Simulation summary

Task: estimate the r2SCAN+rVV10 result for the mercury beryllium selenide HgBe4Se5 in P3.
Answer: volume 19.2 Å³ per atom

Task: estimate the r2SCAN+U result for the copper magnesium nickel oxide CuMgNi2O4 in I4/mmm.
Answer: volume 9.2 Å³ per atom